Calculated properties

We ran r2SCAN on Si at the Σ5 symmetric tilt grain boundary on the (310) plane with [001] tilt axis in fcc Ir (lowest-energy site, one solute atom per 0.94 nm²) and found that its closest Si-Ir separation at the solute atom is 2.33 Å, its Bader partial charge of the Si impurity atom is 1.76 e and its silicon solute atomic volume from Voronoi analysis is 13.0 Å3.